Simulation summary

PBE run on orthorhombic BiNbO₄ (bismuth niobate) (Cmmm) finished: formation energy from the elements = -1.87 eV per atom
PBEsol run on KCdSb (P4/nmm) finished: formation energy from the elements = -0.39 eV per atom
LAK run on orthorhombic Zr₃V₂N₅ (Immm) (remark: doubtful: it includes the strain energy of another functional's geometry) finished: formation energy from the elements = -1.57 eV per atom
PBEsol run on orthorhombic TaW₃Si₃Ge (Pmm2) finished: formation energy from the elements = 0.02 eV per atom